A thin (100)-oriented layer of NbW (thickness ≈ 10 Å, Ta substituted for the outermost Nb) was studied in PBE, where its computed band-gap energy equals 0.00 eV.
A free-standing 2D crystal of Pt2TiS2Se4 (space group Cm) (1 ML) was studied in rev-vdW-DF2, where its hole conductivity effective mass (directional harmonic mean) equals 0.288 m_0.